When Pt on C's site in 3C-SiC (F-43m) (charge +2) is calculated with DFT-HSE06 (remark: from a small supercell, whose images affect the defect strongly), the distance from Pt to Si (the 4 nearest Si) is 2.23 Å and the stretching force constant between Pt and Si (the 4 nearest Si) is 16.1 eV/Å².